Computed values

crystal & space group & system & functional & remark & result \\
\hline
GeSiC3 & R-3m, rhombohedral & Al on the Si site (Al_{Si}), 1 out of 8 & PET-OMat-S (machine-learned potential) & - & substitution energy 0.94 eV \\
Nb6PtAl & Pm-3, cubic & neutral Nb vacancy (V_{Nb}), 32-atom supercell, referenced to the pure elements & HSE & doubtful: it includes the strain energy of another functional's geometry & E_f 2.41 eV \\
YZnSn & P63/mmc & Cd substituting for Sn, 1 in 12 & HSE & doubtful & substitution energy 1.03 eV \\
CsCaI3 (caesium calcium iodide) & R-3c, rhombohedral & Se on the I site (Se_{I}), 1 out of 18 & HSE & doubtful: the cells may differ in a second way, such as a distortion that only some of them made, so their differences needn't come from the stated change & a-axis length 8.731 Å; c-axis lattice parameter 21.22 Å; relative change in mean atomic volume -1.086 % \\
Zr5Ti4Ir4 & I4/m & - & GGA-PBEsol & - & mean density of states in a window of roughly ±0.4 eV centred on EF 1.019 states/eV per atom; modulus of rigidity (Hill average) 42.44 GPa; VRH Young's modulus 116.9 GPa; elastic stiffness constant C11 196.4 GPa; elastic stiffness constant C12 143.6 GPa; elastic stiffness constant C13 134.6 GPa \\
Ba2Cu6P3 & P-62m & (10-10) surface, 13.3 Å film & r²SCAN & - & mean nearest-neighbor separation 2.460 Å; film thickness (nucleus to nucleus) 11.23 Å; shortest interatomic contact 2.251 Å \\
NaSr2RuO6 & P21/c, monoclinic & - & r²SCAN & - & largest single-site spin moment (m_max) 0.616 μB \\
Ta2MoSe4Te2 & P3m1 & Cl substituting for Te (site 2 of 2), 1 in 8 & r2SCAN+SOC & doubtful: the cells may differ in a second way, such as a distortion that only some of them made, so their differences needn't come from the stated change & mean density of states in a window of roughly ±0.4 eV centred on EF 0.506 states/eV per atom \\